First-principles data

Q: What does r2SCAN+rVV10 give for the band of the rock of CH2 bonded to C and N (mixed with the rock of CH3 bonded to C; 2 modes per cell) at the reacting site after the step O-H* + SiMe3(NEt2) → O-SiMe2(NEt2)* + CH4 on α-cristobalite SiO2(101) slab bearing 4.9 single silanols (≡Si-OH) per square nanometer of surface (1.6 nm² supercell) (remark: the product may have lower forms)?
A: The share of the named motion in the band is 43 %.